Simulation summary

Compound & Symmetry & Theory & Enthalpy of formation [eV/atom] \\
\hline
trigonal Mg₂Ca₂Li₂O₅ & P-3m1, no. 164 & GGA-PBE & -2.5 \\